Calculated properties

When an O atom (bonded to 3 Ga and 1 Zn at 1.85 to 2.04 Å) in amorphous Ga-Zn-O with Ga:Zn = 5:1 (quenched structure 4, no defects) is calculated with r²SCAN (remark: such values missed their lab check; a learned potential made the glass; the sign means little, as η is near 1), the ¹⁷O quadrupolar coupling constant C_Q is -2.97 MHz and the asymmetry parameter η of the electric field gradient tensor is 0.94.

When PtSSe on ZrS₂ with the Se plane at the interface (Se-Pt-S upward), AbC BcA stacking (stacking listed bottom to top, anions in uppercase, layers strained to a common in-plane lattice constant) is calculated with rev-vdW-DF2 (remark: not checked against measurements), the potential step (top vacuum minus bottom vacuum) is -609.1 mV, the rigid-layer shear mode frequency is 13.5 cm-1 and the layer-breathing mode (LBM) frequency for rigid layers is 33.2 cm-1.

When an iron substitutional on boron in c-BN (charge -1, spin 2, about D2d symmetry, nucleus: B with 4 N at 1.50 to 1.59 Å, 2.6 Å from the atom with the most spin, mean of 8 alike) is calculated with DD-PBE0 on HSE06 geometries, the isotropic component of the boron-11 hyperfine interaction is 0.80 MHz, the b(¹¹B) (A∥ = a + 2b) is 1.26 MHz, the e²qQ/h for ¹¹B is -0.62 MHz and the net spin within the atom's Voronoi cell is 0.011 electrons.

We ran PBEsol on Zn-Zr co-doped h-BN-like GaN (8.33% Zn, 8.33% Zr of cation sites), constrained to be planar (epitaxially strained to the (0001) plane of the wurtzite phase at 0% biaxial strain, single Ga₄₀Zn₄Zr₄N₄₈ SQS) (remark: not checked against measurements) and found that its relative energy with respect to the wurtzite film is 423.1 meV per formula unit.

When an interstitial iron atom in GaN (1 × 10^20 defects per cm^3, each with charge +2 and 4 unpaired electrons, no phonon scattering by free carriers) is calculated with r2SCAN + T-matrix and Boltzmann transport (remark: this method missed its lab check on dopants that give free carriers; the defect's scattering is probably a little low; leaves out scattering by the defect's spin or reorientation), the average inverse relaxation time for phonon-defect scattering at 1 THz is 0.17 ns⁻¹, the average inverse relaxation time for phonon-defect scattering at 1.5 THz is 1.1 ns⁻¹, the average inverse relaxation time for phonon-defect scattering at 2 THz is 4.9 ns⁻¹, the average inverse relaxation time for phonon-defect scattering at 3 THz is 110 ns⁻¹, the average inverse relaxation time for phonon-defect scattering at 4 THz is 160 ns⁻¹ and the average inverse relaxation time for phonon-defect scattering at 6 THz is 110 ns⁻¹.

We ran rev-vdW-DF2 on HBr* → Br* + H* on tetragonal MoSi₂(110) (Mo/Si-terminated) (remark: this method missed its lab check; the saddle is mainly another motion than the bond's breaking) and found that its reaction barrier measured from the adsorbed reactant is 0.06 eV and its Ea,app (from the gas-phase reactant) is -0.55 eV.

When the arsenic-chlorine pair (As_Te–Cl_Te) in CdTe (charge state 0, Cs symmetry) is calculated with r²SCAN (remark: the structure may be metastable in r2SCAN), the ⟨d(Cl–Cd)⟩ (defect Cl, 3 neighbors, 64-site cell, 1 k-point) is 2.787 Å and the net μ_spin is 0 μ_B.

We ran HSE06 on the hafnium-vacancy pair (Hf_La–Vac_La) in A-La₂O₃ (charge +1, spin 1/2, about C1 symmetry, nucleus: O with 1 O at 1.33 Å and 5 La at 2.75 to 2.95 Å, 1.33 Å from the atom with the most spin) (remark: a lower, rearranged state exists) and found that its smallest-magnitude principal value of the ¹⁷O hyperfine tensor is 32.8 MHz, its principal component of A(¹⁷O) with the second-largest magnitude is 37.3 MHz, its ¹⁷O principal hyperfine coupling constant (largest in magnitude) is -171 MHz and its core contribution to the ¹⁷O Fermi contact term is 55.9 MHz.

When Ru(chd)(CO)₃* → Ru(cyclo[CH₂CHCHCHCHCH])(CO)₃* + H* on Ru(101̄5) with 5.9 NH nm⁻² preadsorbed (1.69 nm² cell, chd: 1,3-cyclohexadiene) is calculated with RPBE//rev-vdW-DF2 (remark: the layer rearranges into a higher form than its reference, and a lower one may exist; the search may have missed a lower arrangement of the layer; the clean surface was searched harder than the layer; DFT didn't follow the whole path; it binds differently on the clean surface), the change in apparent activation energy relative to the clean surface, both measured from the gas phase is 1.40 eV.

When an O atom (bonded to 1 In, 1 Ga and 1 Zn at 1.86 to 2.06 Å) in amorphous 1:4:1 indium-gallium-zinc oxide (quenched structure 7, no defects) is calculated with r²SCAN (remark: such values missed their lab check; a learned potential made the glass; the sign means little, as η is near 1), the ¹⁷O quadrupolar coupling constant C_Q is 3.92 MHz and the asymmetry parameter η of the electric field gradient tensor is 0.97.

We ran r2SCAN on r2SCAN+rVV10 geometries on a surface O atom (bonded to 2 Hf, and to Si of the adsorbate; level with the adsorbate-free surface's top heavy atom) beside intact adsorbed SiH4 on clean (1̄11) face of HfO₂ in the monoclinic phase (surface coverage 0.76 nm⁻²) (remark: at best metastable, as a reacted form is lower) and found that its Q_Bader of O (ground state) is -1.45 e and its QTAIM charge of O in the presence of the core hole, including the hole's charge is -0.87 e.

When gaseous TaHF4 (name: tetrafluorohydridotantalum) is calculated with binary-encounter-Bethe (BEB) theory on G0W0 levels//ωB97X-D3(BJ) (remark: not checked against measurements), the total cross section for ionization by electron impact at 15 eV is 0.142 Å², the total cross section for ionization by electron impact at 20 eV is 1.43 Å², the total cross section for ionization by electron impact at 30 eV is 4.18 Å², the total cross section for ionization by electron impact at 50 eV is 6.99 Å², the total cross section for ionization by electron impact at 70 eV is 8.24 Å² and the total cross section for ionization by electron impact at 100 eV is 8.80 Å².

We ran r2SCAN ΔSCF on r2SCAN+rVV10 geometries on a Co atom (in CHCoO2; bonded to 2 O and C, and to 2 O of the surface) of the adsorbed product of the step O-Co(C5H5)* + HCOOH → O-Co(O2CH)* + CpH (earlier: CoCp2 binds at O-H and loses Cp as CpH) on hydroxylated α-cristobalite SiO₂(101) (single silanols, 4.9 OH/nm²) (surface coverage 0.61 nm⁻²) (remark: its lab check passed, but had no case like this; its calibration, in a metal, may not carry over; the product may have lower forms; less sure, as electrons probably drifted into a level that the hole pulls down; about the mean of a spin-split line; functionals disagree widely; less sure for a transition metal in a compound) and found that its Co 2p3/2 core-level binding energy (CLBE, from the surface's pre-adsorption vacuum level, aligned to one measured peak) is 787.73 eV.

We ran HSE06 on Rh on Si's site in 3C-SiC in F-43m (3C polytype, charge 0, spin 1/2, about C3v symmetry, nucleus: Si with 4 C at 1.86 to 1.89 Å, 3.12 Å from the atom with the most spin, mean of 3 alike) and found that its net spin within the atom's Voronoi cell is 0.024 electrons, its Ns↑ − Ns↓ in the atom's PAW sphere is 0.002 electrons, its integrated p spin density inside the atomic PAW sphere is 0.002 electrons and its d contribution to the site's PAW-sphere spin magnetisation is 0.006 electrons.

When the addition reaction Cu(acac)(g) + H₂O(g) → CuH(acac)(OH)(g) (acac: acetylacetonate) is calculated with ωB97M-V//ωB97X-D3(BJ), the Eckart tunneling correction factor for the highest transition state at 100 °C is 1.1, the Eckart tunneling correction factor for the highest transition state at 200 °C is 1, the Eckart tunneling correction factor for the highest transition state at 300 °C is 1 and the Eckart tunneling correction factor for the highest transition state at 400 °C is 1.

We ran r²SCAN on interstitial H in amorphous In-Sn-Zn oxide (In:Sn:Zn = 4:1:1) (mean over O sites bonded to 3 In) (remark: a learned potential made the glass; not checked against measurements) and found that its ΔE_site relative to the average oxygen site (charge +1) is -0.35 eV.